DFT results

optB88-vdW//rev-vdW-DF2 run on HBr adsorbed on Al-terminated γ-TiAl(110) (remark: the same calculation in rev-vdW-DF2 missed its lab check) finished: adsorption energy (negative if bound) = -0.32 eV
r²SCAN run on N-doped GaAs (F-43m, 6.25% of As sites substituted, 1.4×10²¹ cm⁻³), periodic neutral impurities, r2SCAN lattice of the undoped host, spin-orbit coupling neglected (remark: not checked against measurements) finished: shift of the valence band edge on doping (aligned at the host's cores) = -0.081 eV, spectral weight kept by the valence band edge = 90 %, share of the valence band edge on N = 2.8 %, shift of the conduction band edge on doping (aligned at the host's cores) = -0.742 eV, spectral weight kept by the conduction band edge = 74 %, share of the conduction band edge on N = 6.3 %
r²SCAN run on Cu3Pd (space group Pm-3m), slip by 1/2[1-10] on the (111) plane, d = 2.12 Å between the atomic planes on either side of the cut (remark: not checked against measurements) finished: unstable stacking fault energy (also relaxed sideways) = 264 mJ/m², fraction of the slip at the energy's maximum (also relaxed sideways) = 0.72
r2SCAN+rVV10 run on H/Si(100)-(2×1) at 1 ML coverage (one H on each dimerized Si), band of the bend of SiH bonded to three Si (4 modes per cell) at the reacting site before the step Si-H* + HfI4 → Si-HfI3* + HI, simulation cell of 1.2 nm² (remark: not checked against measurements; this method's intensities are noisy on Si and Ge, and weak ones by twofold or more) finished: infrared intensity (per cell, field normal to the surface) = 1.1 km/mol
HSE run on B1 magnesia, N_{O}-B_{Mg} associate, most stable geometry for each charge state (remark: not checked against measurements) finished: transition level above valence band (0/-2) = 6.22 eV, pressure coefficient of the transition level's height above the valence band (0/-2) = 40 meV/GPa, pressure coefficient of the transition level's depth below the conduction band (0/-2) = 25 meV/GPa
CCSD(T)//ωB97X-D3(BJ) run on electron-impact dissociative attachment of C2F5Br gas forming CF2BrCF2 and F⁻, parent molecule: bromopentafluoroethane (remark: not checked against measurements) finished: thermochemical threshold energy at 0 K = 1.94 eV
rev-vdW-DF2//r2SCAN+rVV10 run on copper (111) surface, bare before adsorption, with 18.2 × 10¹⁴ Br atoms/cm² adsorbed, removal of one surface atom as CuBr2(g), cell area 0.66 nm² (remark: not checked against measurements; a rebuilt layer, which a real surface needn't reach; an upper bound) finished: removal energy (at the easiest site found, with any ligands taken from the surface) = 1.08 eV
DD-PBE0 on HSE06 geometries run on c-indium sesquioxide, point defect Sc_{In}, charge +1, spin 1/2, on the In site with 6 O at a mean 2.19 Å, about C1 symmetry, nucleus: In with 6 O at 2.13 to 2.30 Å, 4.87 Å from the atom with the most spin (remark: the isotropic part lacks core polarization) finished: isotropic ¹¹⁵In hyperfine coupling a = -53.1 MHz, axial ¹¹⁵In hyperfine coupling b (A∥ = a + 2b) = 1.19 MHz
r²SCAN run on interstitial H in amorphous In-Ga-Zn oxide (In:Ga:Zn = 1:1:2), charge +1, as a hydroxyl whose O is bonded to Ga at 1.91 Å, Zn at 2.00 Å, with the next O 2.6 Å from H (remark: a learned potential made the glass; this method's wavenumbers just missed their lab check) finished: harmonic O-H stretch wavenumber = 3728 cm-1, O-H bond length = 0.968 Å, Bader charge of H = 0.60 e
r2SCAN-D4//ωB97X-D3(BJ) run on electron-impact dissociative attachment of Si(GeH3)F3 gas forming Si(GeH3)F2 and F⁻ (remark: not checked against measurements) finished: thermochemical threshold energy at 0 K = 3.37 eV
r2SCAN+rVV10 run on monoclinic (P21/c) Hf0.5Zr0.5O2 with Ca on 6.25% of the cation sites and compensating vacancies on 3.12% of the O sites, stress-free, one quasi-random Hf15Zr15Ca2O62 cell finished: mean Born effective charge of Ca = 2.55 e, mean Born effective charge of Hf = 5.12 e, mean Born effective charge of Zr = 5.19 e, mean Born effective charge of O = -2.58 e
r2SCAN+rVV10//rev-vdW-DF2 run on cyclo[C(CCH2)CCHCHCH] adsorbed on Ni/Si-terminated NiSi(111) (remark: the same calculation in rev-vdW-DF2 missed its lab check) finished: formation energy (against CH4(g) and H2(g)) = 8.24 eV
r²SCAN run on copper interstitial in amorphous Y2O3, q = 0, cell-to-cell mean (remark: not checked against measurements; a learned potential made the glass; charge or spin leaves the guest in some cells) finished: barrier to migrate 10 Å from its lowest site = 2.68 eV
optB88-vdW//rev-vdW-DF2 run on dissociation of adsorbed SiH2I2 into adsorbed SiHI2 and H on Mo(110) (remark: the same calculation in rev-vdW-DF2 missed its lab check; it probably has a faster way to split; only an estimate, as no saddle converged; a reactant or product has no intact minimum) finished: energy of the transition state relative to the gas-phase reactant = -0.87 eV
r2SCAN+rVV10 run on isolated slab with 5 metal-atom layers built from bulk Fm-3m HfO2 in the (111) orientation, 4 H2O(ads) per side per cell, cell area 44 Å² (remark: not checked against measurements; the film left that phase as it relaxed, and what it became depends on the search; some molecules are loosely bound and turn easily; sensitive to the arrangement of H) finished: mean bond length of OH bound to 2 cations (at the face with the higher vacuum level) = 2.30 Å, mean Bader charge of OH bound to 2 cations (at the face with the higher vacuum level) = -0.72 e, mean Bader charge of H2O bound to no cations (at the face with the higher vacuum level) = -0.01 e, mean bond length of H2O bound to 1 cation (at the face with the higher vacuum level) = 2.33 Å, mean Bader charge of H2O bound to 1 cation (at the face with the higher vacuum level) = 0.02 e
r2SCAN with HSE06 band edges + a polaron self-interaction correction run on B-tantalum(V) oxide, point defect Hf_{Ta} (remark: a charge may not be stable; such peaks were too low in GaN; this method missed its lab check on levels) finished: emission peak if radiative (electron capture at charge 0) = 2.66 eV